Simulation summary

We ran r2SCAN+rVV10 on Ba2 Cd1 O3 (Immm) and found that its formation energy is -2.29 eV per atom. When Al3 Ga1 Te4 (R-3m) is calculated with HSE06+D3, the formation energy is -0.39 eV per atom. When Ca1 O4 Sc1 Tb1 (Pnma) is calculated with r2SCAN, the formation energy is -3.67 eV per atom. We ran r2SCAN on Al8 K1 Na1 Pt4 (P3m1) and found that its formation energy is -0.79 eV per atom. When Mg4 Sn4 Sr3 (Immm) is calculated with r2SCAN, the formation energy is -0.60 eV per atom. We ran r2SCAN on Cs2 Mg1 Te4 Zn2 (Ibam) and found that its formation energy is -0.99 eV per atom. We ran r2SCAN+rVV10 on F2 I3 In1 Rb2 (P4/mmm) and found that its formation energy is -1.88 eV per atom. When Pr3Al3V2O12 (Ia-3d) is calculated with r2SCAN, the formation energy is -3.29 eV per atom. We ran r2SCAN on Cu3 Ga2 Ir1 O6 (P6_3/mcm) and found that its formation energy is -1.21 eV per atom. When O6 Pb2 Te1 (P312) is calculated with r2SCAN+rVV10, the formation energy is -1.18 eV per atom. When Os8 Si2 Ti7 V2 (I4/mmm) is calculated with r2SCAN, the formation energy is -0.68 eV per atom. When Be1 F2 (I4/mcm) is calculated with r2SCAN+rVV10, the formation energy is -3.33 eV per atom. When Be1 F2 (quartz type, P3121) is measured, the formation enthalpy is -1026.8 kJ/mol, or -3.5474 eV/atom (298 K).